Simulation summary

Calculations on Ir4Bi3AsS4 in R3, #146 with LDA (remark: doubtful: it includes the strain energy of another functional's geometry) yield a mixing energy relative to IrBiS and IrAsS in the P213 structure of 48.62 meV atom⁻¹.